The reaction O-[C3H9Si]* + Hf(MeCp)2Me2 → O-Hf(MeCp)2Me* + [C3H9Si]Me (Hf(MeCp)2Me2 = dimethylbis(methylcyclopentadienyl)hafnium) at a full inhibitor layer of (dimethylamino)trimethylsilane (bound by SiMe3(NMe2) + H* → SiC3H9* + C2H7N; 2.8 per nm²), less one molecule per cell, on a-SiO2 with a surface OH coverage of 4.1 per nm² (cell footprint 1.45 nm², gas pressure set to 10 Pa) was studied in transition-state theory on ωB97M-V//r2SCAN+rVV10 (remark: not checked against measurements; a higher saddle may lie on the way; from a constrained structure, not a true saddle; one patch of a glass that a learned potential made; the slab has a lower form; with estimated vibrations), where its log k (base 10, k in s⁻¹) for the surface reaction from the adsorbed state at 250 °C equals -19.7.
The reaction SiMe3Cl → SiC3H9* + Cl* (SiMe3Cl = chlorotrimethylsilane) on bare Mo(110) slab (cell footprint 1.12 nm², gas pressure set to 10 Pa) was studied in transition-state theory on optB88-vdW//r2SCAN+rVV10 (remark: r2SCAN+rVV10 missed its lab check on sticking probabilities; with estimated vibrations), where its log k (base 10, k in s⁻¹) for the surface reaction from the adsorbed state at 250 °C equals 8.0.
The reaction [CHO2]* + MoCl5 → Cl* + [CHO2]MoCl4 at a full inhibitor layer of HCOOH (bound by HCOOH + NH2* → CHO2* + NH3; 4.3 per nm²), less one molecule per cell, on amorphous Si3N4 film surface with NH2 and NH site densities of 4.3 and 4.3 nm⁻², respectively (cell footprint 1.16 nm², gas pressure set to 10 Pa) was studied in transition-state theory on optB88-vdW//r2SCAN+rVV10 (remark: not checked against measurements; an unconfirmed saddle; its edge-sharing tetrahedra may be unusually reactive; one patch of a glass that a learned potential made; the slab has a lower form; with estimated vibrations), where its log k (base 10, k in s⁻¹) for the surface reaction from the adsorbed state at 400 °C equals 0.3.
The reaction O-H* + CoCp(CO)2 → O-Co(CO)2* + CpH (CoCp(CO)2 = dicarbonyl(cyclopentadienyl)cobalt) on Cu2O(100) surface bearing 5.6 bridging OH groups per nm², representing the native oxide of copper (cell footprint 1.43 nm², gas pressure set to 10 Pa) was studied in transition-state theory on HSE06-D3(BJ)//r2SCAN+rVV10 (remark: r2SCAN+rVV10 missed its lab check on sticking probabilities; its electronic state is in doubt; with estimated vibrations), where its log k (base 10, k in s⁻¹) for the surface reaction from the adsorbed state at 250 °C equals -5.1.